Simulation summary

Compound	Case	Functional	Remark	Principal ¹⁴N hyperfine value (smallest in size) [MHz]	Principal ¹⁴N hyperfine value (middle in size) [MHz]	Principal ¹⁴N hyperfine value (largest in size) [MHz]	Core-polarization part of the isotropic ¹⁴N hyperfine coupling [MHz]
aluminum nitride (AlN)	Ca–Mg defect pair (Ca$_\text{Al}$–Mg$_\text{Al}$), charge 0, spin 1, about Cs symmetry, nucleus: N with 2 Al at 1.87 Å, 1 Mg at 2.06 Å and 1 Ca at 2.25 Å, 3.77 Å from the atom with the most spin	hybrid DFT (HSE06)	the ground state is unsure	-7.38	-7.64	44.8	-17.3